compound; case; functional; remark; ¹⁷O quadrupole coupling C_Q (eQV_zz/h) [MHz]; η_Q
amorphous InGaZnO4 of low density (5.53 g/cm³); "O atom (bonded to 1 In, 1 Ga and 2 Zn; 3.31 Å from the defect) at an O vacancy holding two H (charge 0; as two H on metals; the missing O was bonded to 3 In and 1 Ga; nearest metals Ga at 1.9 Å, In at 2.3 Å, In at 2.4 Å, In at 2.8 Å and In at 3.6 Å)"; r2SCAN; "such values missed their lab check; a learned potential made the glass; includes a lasting rearrangement of the glass"; 3.57; 0.41